DFT-HSE06 run on interstitial H atom in the vicinity of the a-HfO2/a-In2O3 interface, distance to interface 1 = 2.1 Å, in a-HfO2, CN(O) = 1 at q = +1, CN(Hf) = 2 and CN(In) = 1 at q = -1 (remark: one site in one model; shallow levels aren't counted) finished: stable charge state q for any E_F in the a-In2O3 gap = 1 e